First-principles data

LiPd<sub>2</sub>Ga [P4/mmm]
functional: r²SCAN
Drude plasma frequency calculated with r2SCAN: 6.05 eV
line resistivity at 8 nm linewidth and 300 K (square cross-section, r2SCAN): 15.7 micro-ohm cm
phonon-limited resistivity at 77 K from the Ziman formula (r2SCAN): 1.34 micro-ohm cm
r2SCAN Drude scattering time τ at 300 K: 18.3 fs
temperature coefficient of the phonon-limited resistivity at 300 K in r2SCAN: 0.356 % per K
maximum-to-minimum directional resistivity ratio from the r²SCAN functional: 1.65